When gaseous FeBr2(CO)4 (name: dibromotetracarbonyliron) is calculated with G0W0@ωB97X-D3(BJ)//ωB97X-D3(BJ) (remark: not checked against measurements), the ionisation energy of occupied level 1, counted from the highest, degenerate levels grouped is 9.2 eV, the ionisation energy of occupied level 2, counted from the highest, degenerate levels grouped is 9.9 eV, the ionisation energy of occupied level 3, counted from the highest, degenerate levels grouped is 10.6 eV, the ionisation energy of occupied level 4, counted from the highest, degenerate levels grouped is 10.8 eV, the ionisation energy of occupied level 5, counted from the highest, degenerate levels grouped is 11.0 eV and the ionisation energy of occupied level 6, counted from the highest, degenerate levels grouped is 11.4 eV. When an O atom (bonded to 4 Zn; 2.99 Å from the defect) at an O vacancy holding one H (charge -1; as H on metal; the missing O was bonded to 4 Zn; nearest metals Zn at 1.9 Å, Zn at 2.0 Å, Zn at 2.1 Å, Zn at 2.2 Å and Zn at 3.4 Å) in a-Ga-Zn-O (cation ratio Ga:Zn = 1:5) is calculated with HSE06 on r2SCAN geometries (remark: such values missed their lab check; a learned potential made the glass; it may ionize in a larger cell; metals trap two of the electrons, and in HSE06 such forms are almost never as stable as charge +1), the ¹⁷O quadrupolar coupling constant C_Q is 2.11 MHz.